crystal & space group & functional & averaged hole mass from the r2SCAN meta-GGA [m_0] & electron DOS mass [m_0] & lightest principal electron mass [m_0] & effective electron mass m$_n$* in the direction of largest mass [m_0] & vertical energy gap from the conduction band edge to the next band up [eV] & m*$_{DOS}$,h [m_0] \\
\hline
lead indium niobium oxide Pb$_2$InNbO$_6$ & Amm2, orthorhombic & a calculation of effective masses (r²SCAN on HSE06's structure, without spin-orbit coupling) & 0.81 & 1.05 & 0.64 & 1.65 & 0.51 & 0.88 \\
magnesium zinc titanium oxide MgZnTiO$_4$ & Imma, orthorhombic & a calculation of effective masses (r²SCAN on HSE06's structure, without spin-orbit coupling) & 1.92 & 1.08 & 0.82 & 1.96 & 0.68 & 2.75 \\